First-principles data

Within HSEsol, a 2D form of Th₂S₂SeH₂ [R-3m, #166] (3 layers thick) is found to have an E_vac − E_CBM of 4.32 eV.
a WLa₂N₄(001) slab [Fddd, #70] (16.4 Å thick) was studied in r2SCAN, where its E_vac − E_CBM equals 3.52 eV.
an Ag₂TeI₄(101) slab [I4/m, #87] (11.0 Å thick) was studied in HSE06, where its E_vac − E_CBM equals 3.70 eV.
Within LDA, a 2D form of InSb₃S₆ [Cmc2₁, #36] (2 layers thick) is found to have an E_vac − E_CBM of 4.69 eV.
A 2D form of Ga₆Te₄SeS [Cm, #8] (2 layers thick) was studied in N12 (remark: doubtful), where its E_vac − E_CBM equals 3.63 eV.
The (11-20) surface of Ge2SeTe [R3m] (4.1 Å film) was studied in LDA, where its E_vac − E_CBM equals 4.18 eV.
Within r2SCAN, the (001) facet of powellite (MoCaO₄) (8.5 Å thick) is found to have an E_vac − E_CBM of 3.99 eV.
The (010) surface of YS2 [C2/m] (6.4 Å film) was studied in LDA, where its E_vac − E_CBM equals 3.37 eV.
The (10-10) surface of Rb2Sb2Al2O7 [P-3m1] (14.8 Å film) was studied in r2SCAN, where its E_vac − E_CBM equals 3.95 eV.
Within HSE06+D3, a sheet of ZrPt2Se5Te [Cm] (2 layers) (remark: doubtful) is found to have an E_vac − E_CBM of 4.29 eV.
The (010) surface of BaZn2Sb2 [Pnma] (9.0 Å film) was studied in r2SCAN+D3(BJ), where its E_vac − E_CBM equals 2.90 eV.
Within HSE06@PBE, the (11-20) surface of MgPbSSe [P-6m2] (3.9 Å film) is found to have an E_vac − E_CBM of 3.13 eV.
A (11-20)-cut slab of CaBa₄Te₅ (approximately 10 Å thick, {110} in cubic notation, with lead replacing the outermost barium) was studied in HISS, where its E_vac − E_CBM equals 4.15 eV.
a Li₄NaNBr₂(11-20) slab [R-3m, #166] (5.7 Å thick) was studied in HSE12s, where its E_vac − E_CBM equals 1.59 eV.
Within r2SCAN+rVV10, a CrTl₂NaCl₆(11-20) slab [P-3m1, #164] (13.8 Å thick) is found to have an E_vac − E_CBM of 4.34 eV.
a Cd₂Cs₂SPo₂(010) slab [C2/m, #12] (7.1 Å thick) was studied in r2SCAN, where its E_vac − E_CBM equals 2.67 eV.
Within BEEF-vdW, a (11-20)-cut slab of LuFrSe₂ (ca. 8 Å thick, in the ordered crystal's own setting, outermost Fr sites occupied by Rb) is found to have an E_vac − E_CBM of 2.74 eV.
A 2D form of MoSSe [R3m, #160] (1 monolayer) was studied in HISS (remark: doubtful), where its E_vac − E_CBM equals 4.45 eV.
A 2D form of CuNiC₄N₄ was studied in PBEsol, where its E_vac − E_CBM equals 5.44 eV.
a β-CdAg₂I₄(101) slab [I-42m, #121] (11.3 Å thick) was studied in HSE06, where its E_vac − E_CBM equals 3.47 eV.
Within PBEsol, a GaIn₄P₄Sb(100) slab [Imm2, #44] (8.4 Å thick) is found to have an E_vac − E_CBM of 4.01 eV.
an AlGa₄AsSb₄(010) slab [Cm, #8] (6.4 Å thick) was studied in LDA, where its E_vac − E_CBM equals 4.72 eV.
Within rev-vdW-DF2, a Pb₂SrF₆(001) slab [Immm, #71] (12.4 Å thick) is found to have an E_vac − E_CBM of 2.22 eV.
Within r2SCAN, a Ga₃N₂P(11-20) slab [P3m1, #156] (10.2 Å thick) is found to have an E_vac − E_CBM of 4.33 eV.